{"formula": "amorphous HfO₂ with 6.7 × 10¹⁴ F atoms/cm²", "case": "MoOCl4 adsorbed, A = 1.19 nm² per cell", "xc": "r2SCAN+rVV10", "remark": "not checked against measurements; one patch of a glass that a learned potential made; the slab has a lower form", "energy change on adsorption of the intact molecule (negative if bound) [eV]": -1.67}